Computed values

Within optPBE-vdW, Li2MoS4 (I-42m) is found to have a hole effective mass (harmonic mean over directions) of 1.567 m0.